Computed values

Y3Pt2AgIn3 [P-62m, hexagonal] | DFT-PBEsol | ΔE_f -0.87 eV/atom
NaCuHgGeS4 [C2, monoclinic] | PET-MAD-S 1.6 (machine-learned potential) | excess enthalpy over a mechanical mixture of I-42m Na2HgGeS4 and I-42m Cu2HgGeS4 18.31 meV per atom
ordered Sn0.2Ge0.8Se0.8Te0.2 [R3m, rhombohedral] | DFT-HSE06 | cell volume per atom 25.1 Å^3/atom
InBiTe [Pnma], Sb substituting for Te, 12.5% Sb | DFT-HSE06 (remark: doubtful) | calculated widest band gap in the vicinity of the Fermi level 0.662 eV | net spin magnetization integrated over the cell 0.000 μB | highest spin moment of any atom 0.000 μB
MoSi2-type Ti2Pd [I4/mmm], (101) surface, 14.7 Å film | AM05 | electron work function 2.68 eV
InAl5P2As4 [Pm, monoclinic], neutral interstitial O atom, supercell size: 24 atoms, reference: pure elements | DFT-HSE06 (remark: doubtful: it includes the strain energy of another functional's geometry) | ΔE_f -1.96 eV
La5AlSe8 [I-4, tetragonal], neutral La vacancy (site 2 of 2), supercell size: 28 atoms | DFT-PBEsol | average outward displacement of the defect's nearest neighbors 0.141 Å | maximum change in position of a host atom 0.900 Å
ordered Hf0.5Ti0.5TaSe4, sheet | HISS (remark: doubtful: the cell's symmetry or starting geometry may have kept it from a lower structure) | electron work function 5.17 eV